Computed values

When aqueous [Ti(C4H4O6)(OH)2(H2O)2] (distorted octahedral, singlet, ligand bound by 1 alcohol O and 1 carboxyl O, protonated at alcohol O and carboxyl O; ligand, in any protonation state: L-tartrate) is calculated with ωB97M-V/SMD//B3LYP-D4 with no outer waters, the Wiberg bond order from Ti to the ligand's alcohol O is 0.90, the Ti–O(carboxyl) Wiberg bond index is 0.42, the smallest Ti–O(hydroxide) Wiberg bond index (WBI) is 0.98, the Ti–OH Wiberg bond order (highest value) is 0.99, the smallest WBI between Ti and a coordinated water molecule is 0.23 and the largest Ti–water Wiberg bond order is 0.31.

We ran ωB97M-V/SMD//B3LYP-D4 with no outer waters on [Ti(C6H11NO4)(OH)2] in aqueous solution (distorted octahedral, singlet, ligand bound by 1 alcohol O, 1 alcohol OH, 1 amine N and 1 carboxyl O, protonated at coordinated alcohol O; ligand, in any protonation state: bicinate) and found that its Wiberg bond order from Ti to the ligand's alcohol O is 0.95, its Ti–O(carboxyl) Wiberg bond index is 0.49, its Wiberg bond order from Ti to the ligand's alcohol OH is 0.23, its Wiberg bond order of the Ti–N(amine) bond is 0.31, its smallest Ti–O(hydroxide) Wiberg bond index (WBI) is 0.93 and its Ti–OH Wiberg bond order (highest value) is 0.95.